Within PBEsol, RuNiCo [P3m1] (remark: doubtful) is found to have a magnetization M of 0.0 μB per atom.
Within LDA, AlInCdO₄ [Imma] is found to have a calculated Eg of 1.3 eV.
Within MACE-MPA-0 (machine-learned potential), ZnPbAsI [Pmm2] is found to have an E_form of -0.2 eV atom⁻¹.
SnTiSr₂O₆ [I4/m] (-2.4% biaxial strain parallel to (001)) was studied in PBE, where its relative change in the (001) interplanar spacing equals 1.889 %.
Within r2SCAN, AlIn₂AsSb₂ [P3m1] (+3% biaxial strain parallel to (0001)) is found to have an E(ε) − E(0) of 17.62 meV/atom and an average in-plane stress (tensile positive) of 2.913 GPa.
Within vdW-DF-cx, ordered AlTe₀.₃₇₅Se₀.₃₇₅S₀.₂₅ [P3m1] is found to have a mh* (harmonic average over directions) of 0.327 m₀.
Within SevenNet-0 (machine-learned potential), Ru2IrCuAl2 [P4/mmm] is found to have a VRH shear modulus G of 48.57 GPa, a VRH-averaged elastic modulus E of 135.1 GPa, an elastic tensor component C11 of 246.0 GPa, an elastic tensor component C12 of 184.6 GPa, an elastic tensor component C13 of 190.8 GPa and an elastic tensor component C33 of 228.9 GPa.
WAlN2 [P3m1] (+1.5% biaxial strain in the (0001) plane) was studied in PBEsol, where its calculated Eg equals 0.0 eV.
GeTe2 [P3221] was studied in MACE-MPA-0 (machine-learned potential), where its volume per atom equals 33 Å^3/atom.
Within PBE+D3(BJ), WMo3S4Se4 [P3m1] (+3% uniaxial strain along [11-20]) is found to have a cell parameter a of 3.220 Å, a unit-cell edge length c of 24.74 Å, a calculated density of 6.725 g/cm^3, a mean distance to the closest neighbouring atom of 2.448 Å, a smallest first-neighbour distance of molybdenum of 2.397 Å and a longest Mo bond length in the first coordination shell of 2.538 Å.
Within LDA, ordered TlCl₀.₅Br₀.₅ [P4/mmm] is found to have an E_form of -1.0 eV atom⁻¹.
PtCo [Pm-3m] was studied in revTPSS, where its magnetization M equals 1.2 μB per atom. As measured, PtCo (CuAu type, P4/mmm) has a saturation moment per atom of 1 μB (0 K, ordered state).